First-principles data

r2SCAN run on zircon-type EuVO4 finished: Eu spin moment = 5.93 μB
HSE06 run on double perovskite Ba2EuSbO6 finished: Eu spin moment = 5.87 μB
LDA run on cubic EuF2 finished: Eu spin moment = 6.67 μB
vdW-DF3-opt2 run on EuCdGeS4 (space group Ama2) finished: Eu spin moment = 6.73 μB
B3LYP run on rock salt EuS finished: Eu spin moment = 6.89 μB
PBE run on monoclinic EuPO4 finished: Eu spin moment = 6.08 μB
r2SCAN run on monoclinic Eu2 O6 S1 (space group No. 15) finished: Eu spin moment = 5.98 μB, O spin moment = 0.16 μB